Calculated properties

monoclinic zirconia, pair made of zirconium-site tantalum and oxygen-site chlorine by hybrid DFT (HSE06) -> metastable double acceptor level (−/2−) above Ev 4.99 eV, metastable double acceptor level (−/2−) below Ec 0.22 eV